DFT results

Within PBEsol, the (10-10) surface of ErCuAl [P-62m] (6.0 Å film) is found to have a magnetic moment per atom of 0.80 μ_B/atom.
intermetallic Ir4CoAl5 [P4/mmm] was studied in LDA, where its magnetic moment per atom equals 0.00 μ_B/atom.
CrLaOSe2(010) surface [C2/m] (7.7-Å-thick slab) was studied in r2SCAN, where its magnetic moment per atom equals 0.70 μ_B/atom.
Within optB88-vdW, PuP (plutonium phosphide) [Fm-3m] is found to have a magnetic moment per atom of 2.44 μ_B/atom. Experimentally, PuP (Fm-3m) has a saturation moment per atom of 0.25 μB (NaCl type, approximate).
Within PBEsol, intermetallic Hf2NiAg3(110) surface [P4mm] (7.2-Å-thick slab) is found to have a magnetic moment per atom of 0.00 μ_B/atom.
Re8CrFeSi6 (rhenium chromium iron silicide) [I-42m] was studied in r²SCAN+SOC, where its magnetic moment per atom equals 0.18 μ_B/atom.
intermetallic PuPt(001) surface [Cmcm] (12.7-Å-thick slab) was studied in LDA, where its magnetic moment per atom equals 2.67 μ_B/atom.
Within r2SCAN, intermetallic SmCu2Sn2(100) surface [P4/nmm] (4.4-Å-thick slab) is found to have a magnetic moment per atom of 1.19 μ_B/atom.
intermetallic CrPd2Au6(010) surface [C2/m] (7.9-Å-thick slab) was studied in TASK (remark: not the ground state), where its magnetic moment per atom equals 0.53 μ_B/atom.
Np2Se5 [P42/nmc] was studied in TASK (remark: doubtful: the k-mesh, or the interpolation on it, may be too coarse), where its magnetic moment per atom equals 0.99 μ_B/atom.
intermetallic CrFeCo4 [P-1] was studied in r2SCAN (remark: doubtful), where its magnetic moment per atom equals 0.97 μ_B/atom.
intermetallic TaNbMoMn(110) surface [P4mm] (6.6-Å-thick slab) was studied in PBEsol+SOC, where its magnetic moment per atom equals 0.49 μ_B/atom.